r²SCAN run on AuAl2 in Fm-3m, No. 225, interstitial Br (Br_i) diffusion, highest TS for 3D diffusion, Br coordination: 5 Al + 2 Au, off-lattice host Al finished: energy ħω of the lower of the two Br modes transverse to the diffusion path (frozen lattice) = 14 meV, higher Br vibrational frequency ħω normal to the jump path in a rigid host lattice = 27 meV
r²SCAN run on VSi2 in P6_222, No. 180, interstitial Br (Br_i) diffusion, ground state Br on an Si site with that Si atom ejected, highest saddle for diffusion in the (001) plane, Br coordinated by 3 V and 2 Si, host Si relaxed off lattice sites finished: energy ħω of the lower of the two Br modes transverse to the diffusion path (frozen lattice) = 29 meV, higher Br vibrational frequency ħω normal to the jump path in a rigid host lattice = 43 meV
r²SCAN run on TiAl3 in I4/mmm, No. 139, interstitial Br (Br_i) diffusion, at the highest saddle point of the 3D migration path, Br with 4 Al and 2 Ti neighbors and host Al off-site, while at the energy minimum Br displaces one Al and sits on its site finished: energy ħω of the lower of the two Br modes transverse to the diffusion path (frozen lattice) = 19 meV, higher Br vibrational frequency ħω normal to the jump path in a rigid host lattice = 29 meV
r²SCAN run on Ni2Al3 in P-3m1, No. 164, bromine trapped by the aluminum vacancy, lowest-energy Al site, Br coordinated by 5 Ni and 3 Al finished: lowest of the three local vibrational mode energies of Br (host atoms fixed) = 11 meV, intermediate ħω of the three localized Br modes in a rigid host lattice = 11 meV, energy of the highest of the three local vibrational modes of Br in a frozen host lattice = 18 meV